Computed values

surface reaction CH2CH2I(ads) + O(ads) → CH2ICH(ads) + OH(ads) on Mo(110)
functional: RPBE//rev-vdW-DF2
remark: only an estimate, as no saddle converged; a reactant or product has no intact minimum
activation barrier from reactants adsorbed at infinite separation: 0.66 eV

reaction Ru(cymene)(chd)* + O* → Ru(cyclo[CH2CHCHCHCHCH])(cymene)* + OH* on Ru(0001), chd: 1,3-cyclohexadiene, cymene: p-cymene
functional: r2SCAN+rVV10//rev-vdW-DF2
remark: the same calculation in rev-vdW-DF2 missed its lab check
activation barrier from reactants adsorbed at infinite separation: 2.07 eV